Simulation summary

asymmetric coincidence boundary in fcc Ir (Σ27, 35.4°, (1 -4 1)∥(-11 -4 5)) with an O interstitial, MLFF-screened site, rank 2 out of 123 counting from the most stable, areal solute concentration 1.06 atoms/nm² by r2SCAN (remark: the solute changed the boundary's structure) -> shortest O-Ir distance 2.05 Å, Bader charge of the O solute -0.89 e, Voronoi volume of the O solute 14.0 Å³